Simulation summary

Within a mean-field microkinetic model on optB88-vdW//rev-vdW-DF2 (worse than guessing on published processes), thermal ALD of iridium on the Ir(211) surface by sequential exposure to dicarbonyl(cyclopentadienyl)iridium(I) and O3 (doses: 10 Pa for 2 s then 100 Pa for 10 s, with 5 s purges) (remark: this model missed its lab check; every site acts as a step edge in the model; the precursor already loosens a ligand as it lands; the model has no sink for the precursor's carbon, so any that stays limits growth; crowding rests on a rough rule; saturation is unsure, as dense layers rebuild the surface; no growth of Ir, with solid IrO2 favoured; that may be false, as this functional puts deposition too far uphill; not yet steady) is found to have a net growth per cycle of iridium at a deposition temperature of 100 °C of 0.013 atoms/nm².